Calculated properties

the reaction TiF2* + H* → TiF* + HF* on Si-terminated C54-TiSi2(111); harmonic transition-state theory on RPBE//rev-vdW-DF2 (remark: the saddle is only one stage's, and another may be higher; DFT didn't follow the whole path); log10 k_fwd (s⁻¹ per site, unit coverages) at 200 °C -0.9; log10 k_fwd (s⁻¹ per site, unit coverages) at 300 °C 1.5; log10 k_fwd (s⁻¹ per site, unit coverages) at 400 °C 3.2; log10 of the reverse rate constant in s⁻¹ at 300 °C, per site at unit coverages 9.8
α-Al2O3 in R-3c, Si on Al's site next to interstitial O, in its lowest form at each charge; DD-r²SCAN (remark: not checked against measurements); relaxation volume of the defect with charge -1, electron chemical potential at the VBM 7.2 Å^3; relaxation volume in charge state -1 with the Fermi level at the conduction band minimum -0.8 Å^3; slope of defect formation energy vs. (001) biaxial tensile strain, charge state -1, Fermi level at VBM -370 meV/%; dE_f/dε for uniaxial stress ∥ [100] (ε > 0 in tension, q = -1, EF = E_VBM, min. over orientations) -153 meV/%; max ∂E_form/∂ε for [100] uniaxial stress, tension positive, maximum taken over orientations, charge state q = -1, εF = VBM -101 meV/%
NH4⁺-assisted Si–O cleavage by aqueous HF2⁻ in the SiF3-OSi(OH)3 model of SiO2, 1 M pre-complexed etchant, +3 explicit H2O, associative route; r²SCAN-D4/SMD//B3LYP-D4 (remark: this method missed its lab check); relative Gibbs energy of TS4 (Si-O bond breaking, 25 °C, separated reactants set to zero) -27.6 kJ mol⁻¹; relative free energy of the product complex (PC) at 25 °C, with the sum of the isolated reactants set to zero -30.9 kJ mol⁻¹
second intermediate in the aqueous cleavage of the B-N bond of B(NH2)(OH)-NHB(NH2)2 (a cluster model of boron nitride) by OH⁻, 3 further explicit waters, etchant at 1 mol/L, associative path; at this point: adduct; ωB97M-V/SMD//B3LYP-D4; B-N Wiberg bond order (bond to the leaving group) 0.53; intrinsic atomic orbital (IAO) charge on the B center 0.82 e; IAO charge q(N) of the leaving atom -0.73 e
amorphous SiO2 with 4.1 OH per nm², band of the antisymmetric Hf-Cl stretch of Cl bonded to Hf (mixed with the torsion of OH bonded to Si; one mode per cell) at the reacting site after the step O-H* + HfCl4 → O-HfCl3* + HCl, 1.5 nm² cell; rev-vdW-DF2 (remark: such values missed their lab check in r2SCAN+rVV10; one small patch, and a learned potential made the glass; the product may have lower forms; less sure, as it couples to atoms that were held); harmonic frequency 322 cm^-1
aqueous reaction Si(NH2)3-NHSiF3 + HF2⁻ (Si–N scission, SiN_x cluster model), associative pathway, 3 additional explicit waters, etchant concentration 1 mol/L; ωB97M-V/C-PCM//B3LYP-D4 (remark: this method missed its lab check; in ωB97M-V/SMD it lies below a neighboring minimum, so is no barrier from that side); relative Gibbs energy of TS3 (Si-N scission and H transfer, 25 °C, separated reactants = 0) 56.9 kJ mol⁻¹
Al(CH3)Cp adsorbed on Al-terminated Al3Ti(110); rev-vdW-DF2; Bader charge on the adsorbate (net) -0.44 e; Δφ on adsorption at 1.4 nm² per adsorbate -0.29 eV; maximum harmonic vibrational wavenumber of the adsorbate 3135 cm^-1
Mo(CO)2(NO)(ads) on Mo(321); rev-vdW-DF2 (remark: some starts fell apart, so it may be short-lived); intramolecular Mo–N bond length of the adsorbed species 2.07 angstrom; intramolecular N–O bond length of the adsorbed species 1.44 angstrom
gaseous SiH2(NHMe2), name: (dimethylamine)dihydridosilicon; CCSD(T)//ωB97X-D3(BJ) (remark: not checked against measurements); IP_vert 7.38 eV; ionization energy (adiabatic) 6.74 eV
germanium-doped Hf0.25Zr0.75O2, monoclinic P21/c polymorph, 3.12% cation-site doping, cell and ions relaxed to zero stress, single Zr24Hf7GeO64 SQS cell; r²SCAN+rVV10; ECN(Ge) 5.7; average bond distance of Ge to its bonded neighbors 1.932 angstrom; ECN(Zr) 6.6; average bond distance of Zr to its bonded neighbors 2.137 angstrom; ECN(Hf) 6.7; average bond distance of Hf to its bonded neighbors 2.128 angstrom
the 180° domain wall on (11-20) in wurtzite GaP, the armchair inversion boundary, at +3% biaxial strain across the polar axis; r²SCAN+rVV10 (remark: not checked against measurements; small changes of the gap are unreliable); calculated bandgap energy (of a single domain, on the supercell's k-mesh) 1.17 eV; calculated bandgap energy (with the walls, on the supercell's k-mesh) 1.11 eV; ΔE_VBM relative to a single domain 0.05 eV; conduction band edge energy referenced to the single-domain conduction band edge -0.02 eV
WOCl4 on θ = 0.25 ML O (hcp hollows, 2×2) on Ru(0001), coverage 0.99 per nm², reacted: split into WOCl3 (on O and Ru) and Cl (on Ru), 1 W-Cl bond opened; vdW-DF2 (remark: not checked against measurements; other products may be lower); energy change on reactive adsorption of the gas-phase molecule (negative if exothermic) -2.14 eV
zinc-blende aluminum arsenide in F-43m, B_Al; DFT-HSE06; shortest B–As bond length, q = 0 2.19 angstrom; Δr(B) from the lattice site, q = 0 0.02 angstrom
gas-phase protolysis Ru(EtCp)(dmpd) + HCOOH → Ru(EtCp)(HCOO) + Hdmpd, Hdmpd: 2,4-dimethyl-1,3-pentadiene, dmpd: 2,4-dimethylpentadienyl; ωB97X-D3(BJ); d(Ru-C) for the reacting bond of reactant 1 2.13 angstrom; BO_Mayer(Ru–C) of the reacting bond in reactant 1 2.96; Hirshfeld atomic charge on ruthenium in reactant 1 0.34 e; H–O interatomic distance for the bond undergoing reaction in the second reactant 0.97 angstrom; BO_Mayer(H–O) of the reacting bond in reactant 2 0.95
Si(100)-(2×1) with 0.5 ML NH2 and 0.5 ML H (one of each on every dimer, NH2 all on one side of the row), band of the N-H stretch of NH bonded to Hf and Si (one mode per cell) at the reacting site after the step N-H* + HfCl4 → N-HfCl3* + HCl, 1.2 nm² supercell; rev-vdW-DF2 (remark: the product may have lower forms); average length of the bonds undergoing the stretching vibration 1.031 angstrom
beta-silicon nitride, N_Si, charge -3, atom: Si with 5 N at 1.70 to 1.89 Å, 1.9 Å from the defect; DFT-r2SCAN; ground-state Bader charge of Si 3.09 e; defect-induced change in the Bader charge on silicon 0.01 e
free-standing Hf0.5Zr0.5O2 slab (parent phase: monoclinic P21/c, orientation: (010), cation layers: 6), alternating Hf/Zr layers, coverage of 2 H2O per 27 Å² surface cell on each side; one-shot HSE06 on r²SCAN+rVV10 orbitals and geometries (remark: not checked against measurements; sensitive to the arrangement of H); IP − IP_bare (each from the bulk valence band edge and averaged over both faces) -2.15 eV
gas-phase reaction In(OEt) → InH + MeCHO; ωB97M-V; size of the imaginary frequency along the reaction coordinate at the transition state 132 cm^-1; TS C-H bond distance (cleaving bond) 2.158 angstrom; TS In-O bond distance (cleaving bond) 2.447 angstrom; r‡(In···H), forming 1.899 angstrom
amorphous indium zinc oxide with an atomic In:Zn ratio of 1:1, In atom (neighbours O at 2.06, 2.15, 2.18, 2.23 and 2.26 Å; nearest metal Zn at 3.03 Å; 2.23 Å from the defect) at an O vacancy (charge +1; the missing O was bonded to 2 In and 1 Zn; nearest metals In at 2.0 Å, Zn at 2.1 Å, In at 2.2 Å, In at 3.1 Å and In at 3.3 Å); LAK on r²SCAN geometries (remark: a learned potential made the glass; it may ionize in a larger cell; this form is never the stable one in HSE06); s-channel spin population in the atom's projector augmented-wave sphere 0.005 electrons; spin-up minus spin-down p occupancy of the atom's PAW sphere 0.004 electrons; nd↑ − nd↓ in the atom's PAW sphere 0.005 electrons
4H-silicon carbide, nearest-neighbor B_C–F_i pair, 4H polytype, charge +1, spin 1/2, on the quasi-cubic site of C, about Cs symmetry, nucleus: C with 4 Si at 1.84 to 1.91 Å, 2.92 Å from the atom with the most spin; DFT-HSE06; ¹³C isotropic hyperfine parameter a_iso 25.7 MHz; dipolar ¹³C hyperfine coupling constant T (A∥ = a_iso + 2T) 11.1 MHz; Voronoi spin population of the atom 0.101 electrons; net s-electron spin within the atom's projector augmented-wave sphere 0.005 electrons; site-projected net spin of p character (PAW sphere) 0.059 electrons
reaction [Pt(H2O)4]²⁺ + C2O4²⁻ ⇌ [Pt(C2O4)(H2O)2] + 2 H2O in aqueous solution, ligand, in any protonation state: oxalate; r²SCAN-D4/SMD//B3LYP-D4 with no outer waters (remark: the same calculation in ωB97M-V/SMD missed its lab check; the method's mean absolute error on like measurements is 8.8 log units); log K for binding at 25 °C 26.6
reaction Co(acac)2(g) + 2 SiH3Cl(g) → CoSi2(s) + 3 C2H2(g) + 4 CO(g) + 6 H2(g) + 2 HCl(g), acac: acetylacetonate; rev-vdW-DF2 (remark: this method missed its lab check, putting depositions too far uphill); ΔEel for the reaction 12.85 eV; reaction Gibbs energy at 200 °C with all gaseous species at partial pressures of 1 bar 3.36 eV; reaction Gibbs energy at 300 °C with all gaseous species at partial pressures of 1 bar 1.69 eV; reaction Gibbs energy at 400 °C with all gaseous species at partial pressures of 1 bar 0.01 eV
amorphous multicomponent oxide with In, Ga and Zn cations in a mole ratio of 3:1:2, O atom (neighbours Ga at 1.85 Å (which has 4 O), In at 2.08 Å (5 O), In at 2.10 Å (6 O); 2.51 Å from the defect) at interstitial H (charge -1; as H on metal; nearest metals In at 1.8 Å, In at 2.1 Å, Zn at 2.6 Å, Ga at 3.1 Å and In at 3.2 Å); HSE06 ΔSCF on r²SCAN geometries (remark: not checked against measurements; a learned potential made the glass; usually not the lowest form at this charge; without the cell's charged background, about 0.2 eV higher per unit of positive charge); oxygen 1s core-level binding energy minus its mean value in the film without defects -0.23 eV
gaseous Ir(iPr-amd)(CO)⁺, cation of: carbonyl(N,N'-diisopropylacetamidinato)iridium; ωB97M-V//ωB97X-D3(BJ); spin multiplicity of the ground state 2
CF3 adsorbate on a clean NiSi(010) substrate, space group Pnma (No. 62, standard setting), b shortest, associative (non-dissociative) adsorption at 0.89 nm⁻²; r²SCAN+rVV10 (remark: not checked against measurements; the thin slab distorts; the surface is metastable, as it has a lower form; at best metastable, as a reacted form is lower in r2SCAN+rVV10); E_ads (negative for stable adsorption) -2.71 eV
amorphous InGaZnO4 of low density (5.53 g/cm³), Ga atom (neighbours O at 1.83, 1.83 and 1.88 Å; nearest metal Ga at 2.64 Å; 4.57 Å from the defect) with the most spin in its sphere at an O vacancy holding one H (charge 0; as H on metal; the missing O was bonded to 1 In and 2 Ga; nearest metals Ga at 1.6 Å, In at 2.1 Å, Ga at 2.4 Å, In at 3.5 Å and Zn at 3.5 Å); HSE06 on r²SCAN geometries (remark: a learned potential made the glass; this form is never the stable one in HSE06); s-channel spin population in the atom's projector augmented-wave sphere 0.073 electrons; spin-up minus spin-down p occupancy of the atom's PAW sphere 0.096 electrons; nd↑ − nd↓ in the atom's PAW sphere 0.012 electrons
Si substituting for Mo at the coincidence interface of tetragonal MoSi2(110) with two sheets of graphene, one antisite atom per 0.71 nm², matched at 4:13 surface cells, rotated by 13.9°, graphene strained by 2.1% and 1.8%; RPBE+D4 (remark: not checked against measurements; an idealized interface, with no sites tried inside the graphene); lowest segregation energy, referenced to a substitutional site in bulk MoSi2 (negative values favour segregation) -4.14 eV
TaSi2 in P6222, dissolved Ni, rich limits set by the pure elements or spontaneous vacancies, ignoring other compounds; optB86b-vdW on r²SCAN geometries (remark: the same calculation in r2SCAN missed its lab check; this route is in doubt); activation energy for Ta-vacancy-mediated diffusion at equilibrium under Ta-rich conditions, referenced to the most stable site 10.43 eV; Q (V_Ta mechanism, equilibrium, Si-rich, from the most stable site) 7.03 eV
the reaction CH2OH* → CHOH* + H* on Si-terminated NbSi2(10-12); optB88-vdW//rev-vdW-DF2 (remark: not checked against measurements; the surface itself rearranges); reaction energy E_rxn, non-interacting separate adsorbates 0.31 eV
CHOH(a) → CH(a) + OH(a), CoSi(100), Co/Si termination; RPBE//rev-vdW-DF2; activation energy from the adsorbed reactant 0.88 eV
one Pt atom on free-standing monolayer 1H-MoSe2 with two Se vacancies, one in each face and as close as they can be; RPBE on r²SCAN+rVV10 geometries (remark: the same calculation in r2SCAN+rVV10 missed its lab check; the top is a crossing of two electronic states); transition-state energy for penetration relative to the free atom -2.65 eV; energy at the through-sheet saddle point with respect to an adatom on the defect-free sheet -0.61 eV
gas-phase reaction Si2Cl6 + HF → Si(SiCl3)FCl2 + HCl; CCSD(T)//PBE0-D3(BJ); ΔH_rxn at 298 K -44.5 kJ mol⁻¹